Simulation summary

Calculations on Sn2O3 (P21/c) with r2SCAN yield a mean distance from the Sn site to its 6 nearest neighbours of 2.362 Å.